formula & space group & system & method & remark & result \\
\hline
Be1 Ca2 N2 & No. 139 & (100)-oriented surface, 3.5 Å thick film & TASK & doubtful & computed bandgap energy 0.6 eV \\
U2Cu2As3O & P4/nmm & - & LDA & - & average DOS within approximately ±0.4 eV of the Fermi level 1.448 states/eV per atom; degree of spin polarisation around EF 75.01 %; largest single-site spin moment (m_max) 2.085 μ_B \\
Co1 Hf2 Ir2 Ni1 Zr2 & No. 115 & - & PBEsol & - & magnetization M 0.1 Bohr magnetons per atom \\
S1 Sb2 Se1 Te1 & No. 12 & 2D sheet, 1 monolayer & rVV10 & - & hole effective mass (harmonic mean over directions) 0.244 m_e \\
La5 Mg4 Sr1 & No. 123 & Zr replacing La (8-fold site), 1 out of 20 & HSE12s & - & average DOS within approximately ±0.4 eV of the Fermi level 0.974 states/eV per atom \\
PdPt3S8 & C2/m & - & PBEsol & - & cell volume per atom 17 Å^3/atom \\
Ga2 In3 N8 Y3 & No. 6 & neutral Ga vacancy (site 1 of 2), supercell size: 32 atoms & PBEsol & - & total spin moment per cell 1 μ_B; largest single-site spin moment (m_max) 0.539 μ_B \\
Ag1 Al1 Zr2 & No. 139 & (100)-oriented surface, 8.6 Å thick film & MACE-MPA-0 (machine-learned potential) & - & surface energy σ 1.5 J m⁻² \\
Ca1 Fe2 Si2 & No. 139 & (101)-oriented surface, 3.6 Å thick film & LDA & - & average DOS within approximately ±0.2 eV of the Fermi level 1.005 states/eV per atom; largest single-site spin moment (m_max) 2.012 μ_B \\
C1 Sc5 & No. 166 & (112̄0)-oriented surface, 6.5 Å thick film & PBEsol & - & electron work function 3.1 eV \\
As3 Cu1 Ge2 & No. 9 & (010)-oriented surface, 17.8 Å thick film & PBEsol & - & surface energy σ 0.7 J m⁻² \\
Hf1 K2 O6 Te1 & No. 225 & Ta replacing Hf, 1 out of 4 & PBEsol & - & substitution energy E_sub 2.2 eV \\
digallium triselenide (Ga₂Se₃) & No. 109 & neutral Se vacancy (3-fold site), in the gallium-rich limit, using a cell of 40 atoms & LDA & doubtful: it includes the strain energy of another functional's geometry & E_form 1.4 eV \\
Ag3 Al3 Cu2 & No. 156 & (112̄0)-oriented surface, 7.1 Å thick film & PET-MAD-S 1.6 (machine-learned potential) & - & surface energy σ 1.1 J m⁻² \\
Al5 Ir1 & No. 140 & neutral Ir interstitial, supercell size: 48 atoms & HSE03 & - & average DOS within approximately ±0.4 eV of the Fermi level 0.233 states/eV per atom \\
Zr3SSe4Te & P3m1 & - & GFN1-xTB (tight binding) & doubtful: the average over energy may be far from the value at the Fermi level itself, and can even change the other way & average DOS within approximately ±0.4 eV of the Fermi level 1.391 states/eV per atom \\
rhombohedral B₁₃C₂ & - & Ga replacing B (next to 5 B and 1 C), 1 out of 52 & BEEF-vdW & - & average DOS within approximately ±0.4 eV of the Fermi level 0.180 states/eV per atom \\
Al1 Ru3 Ta2 & No. 123 & (101)-oriented surface, 11.8 Å thick film & HSE06 & - & computed bandgap energy 0.0 eV \\
CaIrO3-type sodium nickel fluoride & - & neutral F vacancy (site 1 of 2), supercell size: 30 atoms & HSEsol & not the ground state & computed energy separation between the highest filled and lowest empty states 1.817 eV; total spin moment per cell 11 μ_B; largest single-site spin moment (m_max) 1.780 μ_B \\
epsilon-titanium monoxide & - & In replacing Ti (6-fold site), 1 out of 18 & SevenNet-l3i5 (machine-learned potential) & - & substitution energy E_sub 4.4 eV \\
Hf1 S2 Ta1 Te2 & No. 156 & neutral Te vacancy (next to 3 Ta), 24-atom supercell, referenced to the pure elements & r2SCAN+rVV10 & - & E_form 1.7 eV \\
LiYCu2P2 & P-3m1 & (10-10) surface, 13.6 Å film & PBEsol & - & average DOS within approximately ±0.2 eV of the Fermi level 0.127 states/eV per atom \\
HfSnTe4 & P3m1 & - & r2SCAN+rVV10 & - & average DOS within approximately ±0.4 eV of the Fermi level 0.274 states/eV per atom \\
Ge1 Pt2 Sn1 & No. 59 & (001)-oriented surface, 13.7 Å thick film & PBEsol & doubtful & electron work function 4.5 eV \\
Co1 Rh1 Ta1 Zn1 & No. 119 & - & rev-vdW-DF2 & doubtful: it includes the strain energy of another functional's geometry & ΔEf -0.4 eV/atom \\
Mg2ScZn & P4mm & - & LDA & - & average DOS within approximately ±0.2 eV of the Fermi level 0.832 states/eV per atom; Fermi velocity averaged over the Fermi surface 3.830 10⁵ m/s \\
B2 CoGa & No. 221 & W replacing Ga, 1 out of 16 & PET-OMat-S (machine-learned potential) & - & substitution energy E_sub 1.0 eV \\
Cd3 Se1 Te3 Zn1 & No. 25 & Bi replacing Te (next to 3 Cd and 1 Zn), 1 out of 12 & PBEsol & doubtful & total spin moment per cell 0.157 μ_B; largest single-site spin moment (m_max) 0.023 μ_B \\
Au2 O3 Si1 & No. 9 & - & MACE-MPA-0 (machine-learned potential) & - & ΔEf -1.3 eV/atom \\
delafossite ScAgO2 & R-3m & (11-20) surface, 6.4 Å film & HSE06 & - & computed minimum direct energy gap 3.727 eV \\
MnZnTi2O6 & R3 & In substituting for Zn, 1 in 4 & HSEsol & doubtful: the run may have ended in a false, metastable or unconverged electronic or spin state & total spin moment per cell 19 μ_B \\
B1 Cs3 P2 & No. 15 & Sn replacing P, 1 out of 8 & RS-DDH & - & computed energy separation between the highest filled and lowest empty states 1.301 eV; total spin moment per cell 1 μ_B; largest single-site spin moment (m_max) 0.269 μ_B \\